Simulation summary

formula & system & theory & remark & quadrupole coupling C_Q of ²H [MHz] & field-gradient asymmetry η \\
\hline
amorphous InGaZnO4 & H atom (neighbours In at 1.81 Å (which has 4 O), In at 2.02 Å (5 O); nearest O at 2.61 and 2.71 Å) at interstitial H (charge -1; as H on metal; nearest metals In at 1.8 Å, In at 2.0 Å, Ga at 3.0 Å, Ga at 3.0 Å and In at 3.1 Å) & DFT (r2SCAN) & such values missed their lab check, which had only other elements; a learned potential made the glass; usually not the lowest form at this charge; includes a lasting rearrangement of the glass & 0.056 & 0.35 \\